Compound & Case & Method & Net p spin on the atom (in its PAW sphere) [electrons] \\
\hline
sapphire (aluminum oxide) & defect pair of substitutional Ca on the Al site and substitutional Mg on the Al site, charge -1, spin 1/2, about C1 symmetry, nucleus: O with 2 Al at 1.85 to 1.92 Å, 1 Mg at 1.99 Å and 1 Ca at 2.12 Å, with the most spin & DFT-HSE06 & 0.425 \\
wurtzite aluminum nitride & defect pair of substitutional Li on the Al site and substitutional Mg on the Al site, charge 0, spin 3/2, about Cs symmetry, nucleus: N with 3 Al at 1.89 to 1.92 Å and 1 Li at 2.12 Å, 3.46 Å from the atom with the most spin, mean of 2 alike & DFT-HSE06 & 0.488 \\